Calculated properties

compound	symmetry	case	functional	remark	result	observed
monoclinic CsH₂PO₄	P2₁/m	-	DFT (r2SCAN)	doubtful: it includes the strain energy of another functional's geometry	ΔE_f -1.99 eV per atom	formation enthalpy = -374 kcal/mol, or -2.027 eV/atom (298 K)
K5Sr2P3	I4/mmm	-	DFT (PBEsol)	-	ΔE_f -0.59 eV per atom	-
Cu3Sn	Pmmn	-	DFT (r2SCAN)	-	near-Fermi-level density of states (DOS, window half-width ≈ 0.2 eV) 0.262 states/eV per atom	-
monoclinic BaNCSCl(010) slab	P2₁/m	4.6 Å thick layer	PBE0@PBE	-	electron affinity 1.49 eV	-
trigonal MgZnO₂(112̄0) slab	P3m1	8.2 Å thick layer	DFT (PBE)	doubtful: it includes the strain energy of another functional's geometry	surface energy σ 1.33 J m-2	-
VO₂	-	slab model of the (100) surface, slab thickness of about 9 Å	DFT (PBEsol)	-	near-Fermi-level density of states (DOS, window half-width ≈ 0.2 eV) 0.418 states/eV per atom; spin polarization around the Fermi energy 86.94 %; maximum spin magnetic moment on a single atom 1.036 Bohr magnetons	-
Cs2PbSnBrCl5	P4/mmm	-	PET-OMAD-S (machine-learned potential)	-	Voigt–Reuss–Hill shear modulus 10.05 GPa; Young's modulus (Voigt–Reuss–Hill average) 26.51 GPa; elastic constant C11 38.29 GPa; elastic constant C12 27.65 GPa; elastic constant C13 7.95 GPa; elastic constant C33 56.70 GPa	-
HfNCl	-	niobium replacing hafnium in a sheet, 1 of 8 replaced	DFT (r2SCAN)	doubtful	net spin magnetization integrated over the cell 0.125 Bohr magnetons; maximum spin magnetic moment on a single atom 0.056 Bohr magnetons	-
dhcp Al	P6₃/mmc	neutral interstitial nitrogen, relative to the pure elements, supercell of 48 atoms	MACE-MPA-0 (machine-learned potential)	-	formation energy -1.19 eV	-
FeB-type ZrSi	-	niobium replacing zirconium, doped with 25% niobium and biaxially strained by -0.75% in the (010) plane	DFT (PBE)	-	near-Fermi-level density of states (DOS, window half-width ≈ 0.4 eV) 0.400 states/eV per atom	-
monoclinic Sn₂PbGeSi₈	Cm	-	DFT (PBEsol)	-	alloy formation enthalpy from the Cm parent compounds Sn₃GeSi₈ and Pb₃GeSi₈ 0.591 meV per atom	-
bct Sn	I4/mmm	(100) surface, 11.9 Å film	PET-OMAD-S (machine-learned potential)	doubtful	surface energy σ 0.52 J m-2	Sn (I41/amd): mean surface energy = 0.685 J/m² (solid-vapour, at the melting point)
tetragonal Sc₂BiO₄Cl	P4/mmm	-	DFT (PBEsol)	-	Voigt–Reuss–Hill shear modulus 25.36 GPa; Young's modulus (Voigt–Reuss–Hill average) 70.43 GPa; elastic constant C11 164.8 GPa; elastic constant C12 94.26 GPa	-
hexagonal YN	P6₃/mmc	silicon replacing nitrogen, 1 of 24 replaced	DFT (r2SCAN)	-	net spin magnetization integrated over the cell 1 Bohr magnetons; maximum spin magnetic moment on a single atom 0.308 Bohr magnetons	-
InGa3Te2Se2	P3m1	Al substituting for In, 1 in 4	r2SCAN+D3(BJ)	-	lattice constant a 3.972 angstrom; unit-cell edge length c 16.63 angstrom; average of the 4 shortest interatomic distances from the doping site 2.459 angstrom; relative variation of the volume per atom -0.911 %	-
CoCuSi4	R-3m	(11-20) surface, 3.8 Å film	DFT (PBEsol)	-	surface energy σ 1.42 J m-2	-